## O vacancy with 2 La in place of 2 Hf beside it near the interface of orthorhombic HfO2(100) on amorphous SiO2, orthorhombic HfO2 side, distance to interface 1 = 0.3 Å
HSE06 results
remark: one site in one model; a metastable level; this method missed its lab check
transition level above valence band of orthorhombic HfO2 (+1/0): 1.14 eV
transition level above valence band of orthorhombic HfO2 (0/-1): 4.91 eV
transition level above valence band of orthorhombic HfO2 (-1/-2): 4.71 eV